DFT results

Crystal & Symmetry & Case & Functional & Remark & Result \\
\hline
CaBi & P63/mmc, no. 194 & - & HSE06 & - & cell volume per atom 34.8 Å3/atom \\
Zr2MoPd & Fm-3m, no. 225 & - & MS2 & - & cell volume per atom 18.1 Å3/atom \\
PbMoF6 & R-3 & - & optB88-vdW & - & total magnetic moment per atom 0.25 μ_B/atom \\
Ti2AlN & R3m, no. 160 & - & r²SCAN & - & cell volume per atom 13.1 Å3/atom \\
Y2Pt3NiAl2 & P3m1 & - & PBEsol & without LO-TO splitting & highest Γ-point phonon frequency 314 cm-1 \\
CuNiSb & P4/nmm & - & PBEsol & - & in-plane ρλ product 8.541 10⁻¹⁶ Ω m²; ρ_0λ along c 9.511 10⁻¹⁶ Ω m²; isotropic Poisson ratio (VRH) 0.343; longitudinal acoustic velocity (polycrystalline average) 4.502 km s⁻¹; transverse wave speed c_T in a polycrystalline solid 2.204 km s⁻¹; Debye temperature from elastic constants 298.6 K \\
MoInZn2 & P4/mmm & - & r²SCAN & - & DOS within ~0.2 eV of E_F 0.562 states/eV per atom; ħω_p (directional average) 6.612 eV; in-plane Drude plasma frequency 7.186 eV; ħω_p,c 5.279 eV; mean ρ_0 × λ over crystal directions 8.796 10⁻¹⁶ Ω m²; in-plane ρλ product 7.745 10⁻¹⁶ Ω m² \\
HfPtPdCu & I-4m2, no. 119 & (001) plane strained biaxially by +2.4% & MACE-MPA-0 (machine-learned potential) & - & cell volume per atom 15.9 Å3/atom \\